When a surface Cu atom (bonded to 8 Cu, and to F of the adsorbate; 0.1 Å above the adsorbate-free surface's top heavy atom; one of 4 alike) beside reacted F2 (split into 2 × F (on Cu)) on pristine copper (100) substrate (0.99 nm⁻² coverage) is calculated with r2SCAN ΔSCF on r2SCAN+rVV10 geometries (remark: its lab check passed, but had no case like this; other products may be lower), the EB(Cu 2p3/2) (EF = 0, calibrated to one experimental line) is 932.16 eV, the XPS chemical shift of Cu 2p3/2 from the substrate component is -0.64 eV, the Cu 2p3/2 core-level shift excluding final-state screening, relative to the same line of the substrate is -0.75 eV and the final-state (screening) contribution to the Cu 2p3/2 binding energy shift from the substrate line is 0.11 eV.